DFT results

## gas-phase dissociative electron attachment e⁻ + AlMe2(NMe3) → AlMe(NMe3) + CH3⁻
ωB97M-V//ωB97X-D3(BJ) results
remark: not checked against measurements
0 K thermochemical threshold energy: 2.15 eV

## hexagonal MoC [P$\bar{6}$m2], Al replacing C, element-rich limits at μ$_i$ = μ$_i$(pure element) or where a vacancy formation energy reaches zero, other compounds neglected
r²SCAN results
remark: not checked against measurements
solution energy of Al under Mo-rich conditions, relative to bulk Al: 5.08 eV
solution energy of Al under C-rich conditions, relative to bulk Al: 5.50 eV

## MoH2Cp2 adsorbed on Si-terminated hexagonal MoSi2(10-11)
r²SCAN+rVV10//rev-vdW-DF2 results
remark: the same calculation in rev-vdW-DF2 missed its lab check on binding energies
adsorption free energy in the harmonic approximation at 200 °C and 10 Pa: -0.02 eV
adsorption free energy in the harmonic approximation at 300 °C and 10 Pa: 0.25 eV
adsorption free energy in the harmonic approximation at 400 °C and 10 Pa: 0.51 eV

## the reaction Hf(NH2)I2* → Hf(HI)(NH)I* on Hf/N-terminated HfN(100)
r²SCAN+rVV10//rev-vdW-DF2 results
remark: this method puts whole depositions too far uphill; the program warned about an electronic state
ΔE of reaction with adsorbates at infinite separation: 2.34 eV

## vacuum-separated ZrO$_2$ (101) slab containing 4 cation planes and constructed from the non-centrosymmetric orthorhombic structure (space group Pca2_1), P along c, adsorption of 1 OH⁻ on the P+ surface and 1 H⁺ on the P− surface per 37 Å²
PBEsol on r²SCAN+rVV10 geometries results
remark: not checked against measurements; sensitive to the arrangement of H
vacuum level of the positively polarized surface relative to the negatively polarized surface: -0.19 eV

## amorphous SiO2 with 4.1 OH per nm², reaction [C7H17NO2Si]H* + Ru(EtCp)2 → [C7H17NO2Si]Ru(EtCp)* + EtCpH (Ru(EtCp)2 = bis(ethylcyclopentadienyl)ruthenium) at a full inhibitor layer of (3-aminopropyl)triethoxysilane (bound by APTES + H* → SiC7H18NO2* + C2H6O; 1.4 per nm²), 1.45 nm² cell, gas at 10 Pa
transition-state theory on rev-vdW-DF2//r²SCAN+rVV10 results
remark: not checked against measurements; an unconfirmed saddle; one patch of a glass that a learned potential made; the slab has a lower form; with estimated vibrations
decadic logarithm of the rate coefficient in s⁻¹ for reaction out of the adsorbed state at 250 °C: -12.1

## gadolinium-doped TiO$_2$ anatase (2 Gd in place of titanium and 1 vacant oxygen site in 16 formula units), lowest-energy config. found, stress = 0, SG P1, ideal anatase axes, a ≤ b, single domain, const. strain, T = 0 K
DFT-LDA results
remark: the same calculation in r2SCAN+rVV10 missed its lab check; the anatase cell is probably only metastable; the cell is polar, so this may be a frozen ferroelectric's response
directionally averaged static relative permittivity ε$_r$: 41.0
static ε$_r$ (E ∥ a): 37.4
zero-frequency dielectric constant for E ∥ b: 64.4
c-axis static dielectric constant: 21.2

## the gas-phase dissociative electron attachment e⁻ + SnCl4(py) → SnCl3(py)⁻ (as loosely held pieces) + Cl, py: pyridine
ωB97M-V//ωB97X-D3(BJ) results
remark: not checked against measurements
0 K thermochemical threshold energy: -0.26 eV

## RuCl2(CO) on Cl-precovered Ru(0001) (5.9 Cl/nm²), A = 1.02 nm²
rev-vdW-DF2 results
remark: this method missed its lab check on clean surfaces; an adsorbed state may be short-lived
formation energy relative to Ru(s), CH$_4$(g), H$_2$O(g), HCl(g) and H$_2$(g): 1.08 eV
change in E$_{ads}$ with respect to the pristine surface (positive = less strongly bound): 1.66 eV

## gas-phase reaction [GaMe2(vinyl)]2 → 2 GaMe2(vinyl)
CCSD(T)//PBE0-D3(BJ) results
remark: not checked against measurements
ΔH_298K of dissociation: 68.8 kJ/mol

## Ge(100)-(2×1), with one OH and one H on each dimer, and every OH on the same side of the row, band of the bend of OH bonded to Ge and Hf (the lower in wavenumber of 2 such; one mode per cell) at the reacting site after the step O-H* + HfCl4 → O-HfCl3* + HCl, 1.3 nm² cell
GGA-PBEsol results
remark: not checked against measurements; the product may have lower forms; rough, from few k-points
integrated IR absorption intensity per cell, summed over both in-plane polarisations: 90 km/mol

## monoclinic InGaZnO$_4$ [P2/m], N replacing O paired with Si replacing Ga, Ga and Zn ordered in rows, charge 0, C1 symmetry, local vibrational mode: the 2nd highest of 4, mainly a stretch of O-Si
PBEsol at r²SCAN's lattice results
remark: its lab check passed, but had no case like this
vibrational frequency in the harmonic approximation: 805 cm⁻¹